Calculated properties

1. MgCeNi2P2 [No. 164]: DFT-HSE06 theoretical band-gap energy 0.00 eV
2. Hf6Ga2Si [No. 123]: vdW-DF-cx theoretical band-gap energy 0.00 eV